Calculated properties

compound & symmetry & method & enthalpy of formation [eV/atom] \\
\hline
hexagonal HfZrP & P63mc, hexagonal & DFT (r2SCAN) & -0.9 \\
monoclinic BaGe2S5 & Cm, monoclinic & DFT (r2SCAN) & -1.0 \\
monoclinic Cs2RbMn2F9 & C2, monoclinic & r²SCAN+U+rVV10 & -3.0 \\
tetragonal CaHg2Tl & P4/mmm, tetragonal & DFT (r2SCAN) & -0.4 \\
Sr2MnFeO5 & Ima2 & r²SCAN+U & -2.5 \\
tetragonal BeInAlTe4 & I-4, tetragonal & DFT (r2SCAN) & -0.5 \\
triclinic Li4RuOsO7 & P1, triclinic & DFT (r2SCAN) & -1.7 \\
orthorhombic Ba5Pt5Ga & Amm2, orthorhombic & DFT (r2SCAN) & -0.8 \\